Calculated properties

Crystal & Symmetry & System & Method & Solution energy of Bi [eV] & E$_{sol}$(Bi) at the solubility limit [eV] & V(cell with one Bi solute) − V(pristine cell) [Å3] \\
\hline
orthorhombic molybdenum germanide MoGe$_{2}$ & Pnma, #62 & dilute Bi impurity & DFT-PBEsol & 1.47 & 1.47 & 10.3 \\
Y2Ge5 & Pmmn & dilute Bi solute & DFT-r2SCAN & -0.24 & -0.05 & 11.4 \\
rhombohedral Zr$_{2}$CN & R$\bar{3}$m, #166 & dilute Bi impurity & DFT-r2SCAN & 4.87 & 4.87 & 8.5 \\
orthorhombic nickel silicide NiSi & Pmmn, #59 & dilute Bi impurity & DFT-r2SCAN & 3.70 & 3.70 & 15.8 \\
hexagonal Ta$_{2}$SiC & P6$_{3}$/mmc, #194 & dilute Bi impurity & DFT-r2SCAN & 2.48 & 2.48 & 10.3 \\
cubic cobalt tin boride Co$_{21}$Sn$_{2}$B$_{6}$ & Fm$\bar{3}$m, #225 & dilute Bi impurity & DFT-r2SCAN & 1.45 & 1.45 & 3.5 \\
rhombohedral yttrium hafnium nitride YHfN$_{2}$ & R$\bar{3}$m, #166 & dilute Bi impurity & DFT-PBEsol & 3.66 & 3.66 & 4.8 \\
orthorhombic hafnium germanide HfGe & Pnma, #62 & dilute Bi impurity & DFT-r2SCAN & 2.58 & 2.58 & 13.8 \\
MoPt3Si4 & Pnma & dilute Bi solute & DFT-r2SCAN & 2.24 & 2.24 & 14.1 \\
monoclinic cobalt nickel silicide CoNi$_{3}$Si$_{4}$ & Pm, #6 & dilute Bi impurity & DFT-r2SCAN & 2.58 & 2.58 & 13.5 \\
rhombohedral titanium aluminum carbide Ti$_{5}$Al$_{2}$C$_{3}$ & R$\bar{3}$m, #166 & dilute Bi impurity & DFT-r2SCAN & -0.84 & -0.54 & 4.4 \\
triclinic cobalt nickel silicide CoNi$_{7}$Si$_{8}$ & P$\bar{1}$, #2 & dilute Bi impurity & DFT-r2SCAN & 2.56 & 2.56 & 14.0 \\
CoGe2 & Cmce & dilute Bi solute & DFT-r2SCAN & 1.45 & 1.45 & 13.0 \\
CuSi & Immm & dilute Bi solute & DFT-r2SCAN & 1.75 & 1.75 & 16.9 \\
MgSi23 & Pm-3n & dilute Bi solute & DFT-r2SCAN & 0.74 & 1.10 & 2.9 \\
hexagonal MgZr$_{6}$Sn intermetallic & P$\bar{6}$m2, #187 & dilute Bi impurity & DFT-r2SCAN & -1.19 & 0.11 & 3.1 \\